Computed values

CsSbP2O8 in P-3, N substituting for O (4-fold site), 12.5% N | PBEsol+D3(BJ) | net spin moment of the cell: 1 μB | largest spin moment on one atom: 0.292 μB